Simulation summary

formula	space group	system	functional	remark	vacancy trapping energy of interstitial nitrogen neglecting zero-point energy (positive when trapping is favorable) [eV]	ZPE-corrected binding energy of interstitial nitrogen to the vacancy (positive for attraction) [eV]
Al1 C1 V2	P63/mmc	N at a vacancy trap on the Al sublattice, N next to 2 Al and 2 V	DFT-r2SCAN	not checked against measurements	0.21	0.23